Simulation summary

crystal  case  theory  remark  result
decomposition of Si$_2$H$_6$* to SiH$_3$SiH$_2$* + H* over silicon-terminated tetragonal MoSi$_2$(112) with preadsorbed molybdenum (19.4 atoms/nm²)  slab area 1.24 × 10⁻¹⁴ cm² per cell  optB88-vdW//rev-vdW-DF2  the same calculation in rev-vdW-DF2 missed its lab check on clean surfaces' barriers; the surface itself rearranges; the layer rearranges into a lower form than its reference; only an estimate, as no saddle converged  energy of the activated complex relative to the reactant in the gas phase -3.15 eV
dissociation of adsorbed CH$_3$C(CH$_3$)C(CH$_3$)CH$_3$ into CH$_3$C(CH$_2$)C(CH$_3$)CH$_3$* and H* on Al-terminated RuAl(100)  -  RPBE//rev-vdW-DF2  -  energy of the activated complex relative to the reactant in the gas phase 1.55 eV
the reaction SiH2Br2* → SiHBr2* + H* on Si-terminated C49-TiSi2(021) (axes a < c < b)  -  RPBE//rev-vdW-DF2  DFT didn't follow the whole path  energy of the activated complex relative to the reactant in the gas phase 0.56 eV
reaction Mo((CH3)3CN)2(N(CH3)2)2* → Mo((CH3)3CN)(N(CH3)2)2* + (CH3)3CN* on Mo(110) precovered with 1.7 N(CH3)2 per nm²  slab area 1.75 × 10⁻¹⁴ cm² per cell  RPBE//rev-vdW-DF2  -  energy of the activated complex relative to the reactant in the gas phase 0.97 eV; transition-state energy relative to that on the clean surface, both referenced to the gas phase 1.19 eV
reaction Ni(CO)4* → Ni(CO)3* + CO* on Al/Ni-terminated NiAl(110) precovered with 6.4 CO per nm²  slab area 0.94 × 10⁻¹⁴ cm² per cell  optB88-vdW//rev-vdW-DF2  the same calculation in rev-vdW-DF2 missed its lab check on clean surfaces' barriers; any barrier to entering the layer is left out  energy of the activated complex relative to the reactant in the gas phase -0.03 eV
the reaction Ir(EtCp)(cod)* → Ir(cod)* + (EtCp)* on Ir(111) precovered with 3.7 NH per nm²  1.61 nm² cell, cod: 1,5-cyclooctadiene  optB88-vdW//rev-vdW-DF2  the same calculation in rev-vdW-DF2 missed its lab check on clean surfaces' barriers; the search may have missed a lower arrangement of the layer; any barrier to entering the layer is left out; the saddle is mainly another motion than the bond's breaking  energy of the activated complex relative to the reactant in the gas phase 0.04 eV
dissociation of adsorbed C$_2$H$_6$ into adsorbed C$_2$H$_5$ and H on the Hf/N-terminated HfN(100) surface  -  RPBE//rev-vdW-DF2  the program warned about an electronic state  energy of the activated complex relative to the reactant in the gas phase 1.69 eV
dissociation of adsorbed RuO$_3$ into adsorbed RuO$_2$ and O on C-precovered Ru(0001) (3.9 C atoms per nm²)  slab area 1.02 × 10⁻¹⁴ cm² per cell  rev-vdW-DF2  this method missed its lab check on clean surfaces' barriers; the search may have missed a lower arrangement of the layer; any barrier to entering the layer is left out  energy of the activated complex relative to the reactant in the gas phase -3.80 eV
the reaction RhCl(CO)2* → RhCl(CO)* + CO* on Rh(111) precovered with 7.9 CO per nm²  1.01 nm² cell  r²SCAN+rVV10//rev-vdW-DF2  the same calculation in rev-vdW-DF2 missed its lab check on clean surfaces' barriers; any barrier to entering the layer is left out; the slab's lower magnetic state isn't used  energy of the activated complex relative to the reactant in the gas phase -2.54 eV
SiCl$_3$CH$_3$* → SiCl$_2$CH$_3$* + Cl* step on the Si-terminated IrSi(011) slab (axes b < a < c)  -  RPBE//rev-vdW-DF2  further bonds break past the saddle  energy of the activated complex relative to the reactant in the gas phase 1.44 eV
Si$_2$Cl$_6$(ads) → 2 SiCl$_3$(ads) on PtSi(011) (Si termination, cell axes b < a < c)  -  RPBE//rev-vdW-DF2  DFT didn't follow the whole path  energy of the activated complex relative to the reactant in the gas phase 1.29 eV
SiCl$_4$_ads → SiCl$_3$_ads + Cl_ads on silicon-terminated tetragonal WSi$_2$(112)  -  RPBE//rev-vdW-DF2  the saddle is mainly another motion than the bond's breaking  energy of the activated complex relative to the reactant in the gas phase 0.99 eV
the reaction Ir(acac)3* → Ir(CH3C(O)CHC(CH2)O)(acac)2* + H* on Al/Ir-terminated IrAl(110)  acac: acetylacetonate  RPBE//rev-vdW-DF2  -  energy of the activated complex relative to the reactant in the gas phase 1.74 eV
the reaction CO* → C* + O* on Si-terminated CoSi2(111) precovered with 16.1 Si per nm²  1.12 nm² cell  RPBE//rev-vdW-DF2  -  energy of the activated complex relative to the reactant in the gas phase 2.00 eV; transition-state energy relative to that on the clean surface, both referenced to the gas phase 0.62 eV
reaction AlH3(N(CH3)3)* → AlH3* + N(CH3)3* on Al-terminated θ-CuAl2(001) precovered with 21.9 Cu per nm²  slab area 1.46 × 10⁻¹⁴ cm² per cell  r²SCAN+rVV10//rev-vdW-DF2  the same calculation in rev-vdW-DF2 missed its lab check on clean surfaces' barriers; the layer has a lower arrangement that the search missed; the barrier may be far too high, as the path may not begin at the reactant's lowest pose; the surface itself rearranges; counts from the reactant's rearranged layer; the top may be too high, as its layer is in a higher form than the reactant's; the layer is metastable  energy of the activated complex relative to the reactant in the gas phase -2.28 eV; transition-state energy relative to that on the clean surface, both referenced to the gas phase -1.25 eV
SiF$_3$CH$_3$* dissociation to CH$_3$* + SiF$_3$* on NiSi$_2$(111)-Si  -  RPBE//rev-vdW-DF2  -  energy of the activated complex relative to the reactant in the gas phase 2.21 eV